Computed values

| Formula | Symmetry | Case | Functional | Be displacement from the ideal lattice site [angstrom] |
|---|---|---|---|---|
| 4H-SiC | - | substitutional beryllium on the carbon site (BeC), polytype 4H, site C(k), defect charge +4, Be off-site after relaxation, similar to interstitial + adjacent vacancy | r2SCAN meta-GGA | 1.87 |
| zincblende GeSi | F-43m | substitutional beryllium on the germanium site (BeGe), ordered approximant, net defect charge -2 e | r2SCAN meta-GGA | 0.00 |